[DFT-r2SCAN] Co2GeSi [Pmn21]: density of electronic states g(E) within roughly 0.2 eV on either side of the Fermi level = 0.264 states/eV per atom, spin polarisation near the Fermi level = -2.71 %, max. atomic spin moment ms = 0.574 μB
[SevenNet-l3i5 (machine-learned potential)] Mg2ZrSnO6 [#123] (remark: without LO-TO splitting): highest phonon wavenumber at q = 0 (without LO–TO splitting) = 839 1/cm